Calculations on I5 P1 (P4/nmm, #129) with BEEF-vdW (remark: doubtful: it relaxed to a cell whose proportions differ from the given one's by over 8%) yield a density of states within about 0.4 eV of the Fermi energy of 0.870 states/eV per atom. With hybrid DFT (HSE06), we obtain for Zr3PtNiAgAl3 (P-62c) a density of states within about 0.4 eV of the Fermi energy of 0.408 states/eV per atom. Calculations on As2 Ca1 Cu4 (P42/mnm, #136) (constrained to the CaCu4P2 lattice) with OFR2 yield a density of states within about 0.4 eV of the Fermi energy of 0.213 states/eV per atom. Calculations on β-tungsten oxide (W10O29) (applied [001]–[010] shear of +3.6%) with hybrid DFT (HSE06) (remark: doubtful: the cell isn't fully relaxed) yield a density of states within about 0.4 eV of the Fermi energy of 0.086 states/eV per atom, an E_strain of 2.809 meV per atom and a shear stress of 2.308 GPa.